r²SCAN gives Sc2WO6 [P321, no. 150] (at 600 kelvin) an upper cut-off frequency enclosing 50% of the integrated spectral thermal conductivity κ(ω) of 54 cm-1 and an upper cut-off frequency enclosing 90% of the integrated spectral thermal conductivity κ(ω) of 185 cm-1. r2SCAN+SOC predicts that BeGeSb2 [I-42d, no. 122] (remark: The undoped crystal's own electrons and holes change the coefficient by 10 μV/K or more up to 10¹⁹ per cm³ at 300 K, up to 10¹⁹ at 600 K and up to 10²⁰ at 900 K, and the second set's often at heavier doping and lower temperature too. Those values hang on the gap, and on giving electrons and holes the same relaxation time. r2SCAN usually makes a gap too narrow. HSE06 gives these bands a gap of 0.36 eV) has an undoped Seebeck coefficient at room temperature in the density-of-states scattering model of 42 μV K⁻¹, an undoped Seebeck coefficient at 600 K in the density-of-states scattering model of 35 μV K⁻¹ and an undoped Seebeck coefficient at 900 K in the density-of-states scattering model of 34 μV K⁻¹. r²SCAN predicts that LiYS2 [R-3m, no. 166] has a phonon free energy F_ph(50 K) of 36 meV/atom, a phonon free energy F_ph(100 K) of 34 meV/atom, a phonon free energy F_ph(200 K) of 19 meV/atom, a phonon free energy F_ph(298 K) of -7 meV/atom, a phonon free energy F_ph(600 K) of -126 meV/atom and a phonon free energy F_ph(1000 K) of -345 meV/atom. r²SCAN predicts that CuSiAsS [R3m] (at 600 K) has a lattice thermal conductivity κ_L in the a direction of 7.1 W/m-K, a b-axis lattice thermal conductivity of 7.1 W/m-K and a c-axis phonon thermal conductivity k_ph of 4.8 W/m-K. r2SCAN and r2SCAN+rVV10 gives ErAgTe2 [P-421m] a total (electronic + ionic) dielectric constant of 17.6. r²SCAN gives TlSmW2O8 [C2/c, no. 15] a square root of the a-axis mean-square displacement of Tl at 298 K of 0.133 Å, an RMS atomic displacement (Tl, b axis, 298 K) of 0.128 Å, a r.m.s. amplitude of thermal vibration of Tl along the c-axis at T = 298 K of 0.127 Å, a square root of the a-axis mean-square displacement of Sm at 298 K of 0.076 Å, an RMS atomic displacement (Sm, b axis, 298 K) of 0.064 Å and a r.m.s. amplitude of thermal vibration of Sm along the c-axis at T = 298 K of 0.070 Å. r²SCAN predicts that YBiO3 [Pnma, no. 62] has a mean phonon frequency ⟨ω⟩ for Y atoms of 183 cm-1, a mean phonon frequency ⟨ω⟩ for Bi atoms of 107 cm-1 and a mean phonon frequency ⟨ω⟩ for O atoms of 352 cm-1. r2SCAN+SOC gives CuTaO3 [Pnma, no. 62] (remark: The undoped crystal's own electrons and holes change the coefficient by 10 μV/K or more up to 10¹⁸ per cm³ at 600 K and up to 10²⁰ at 900 K, and the second set's often at heavier doping and lower temperature too. Those values, of which some even have their sign reversed, hang on the gap, and on giving electrons and holes the same relaxation time. r2SCAN usually makes a gap too narrow. HSE06 gives these bands a gap of 2.03 eV; The holes are so heavy that they may hop rather than move in bands, which the calculation assumes) a thermoelectric power of the undoped crystal parallel to the a axis at 600 K of -782 μV K⁻¹, a thermoelectric power of the undoped crystal parallel to the a axis at 900 K of -572 μV K⁻¹, a Seebeck tensor component S_bb at 600 K without doping of -700 μV K⁻¹, a Seebeck tensor component S_bb at 900 K without doping of -514 μV K⁻¹, an undoped c-axis Seebeck coefficient at 600 K of -751 μV K⁻¹ and an undoped c-axis Seebeck coefficient at 900 K of -554 μV K⁻¹. r²SCAN predicts that NdVO4 [I41/amd] (at 300 K) has a lattice thermal conductivity κ_L in the a direction of 8.3 W/m-K, a b-axis lattice thermal conductivity of 8.3 W/m-K and a c-axis phonon thermal conductivity k_ph of 11 W/m-K. r²SCAN predicts that BaBiO2Cl [Cmcm, no. 63] (at 300 kelvin) has a median phonon MFP for thermal transport of 21 nm, a v_median of heat-carrying phonons of 1.7 km/s and a median phonon lifetime (heat-carrying modes) of 13 ps. r2SCAN+U and HSE06 predicts that V2(SO4)3 [C2/c] has a ν of the strongest IR band of 1017 cm-1, a highest infrared intensity among the vibrational modes of 2490 km/mol, a total IR intensity of 17615 km/mol and a highest polar LO phonon frequency of 1376 cm-1. r2SCAN+U predicts that Ni2HfGeO6 [R3, no. 146] (at 600 kelvin) has an upper cut-off frequency enclosing 50% of the integrated spectral thermal conductivity κ(ω) of 67 cm-1 and an upper cut-off frequency enclosing 90% of the integrated spectral thermal conductivity κ(ω) of 162 cm-1.